DFT results

When iron aluminum indium silicide (Fe3AlInSi3) (P-1, no. 2) is calculated with DFT-PBEsol, the enthalpy of mixing ΔH_mix from the P-1 end members Fe3Al2Si3 and Fe3In2Si3 is -13.87 meV/atom.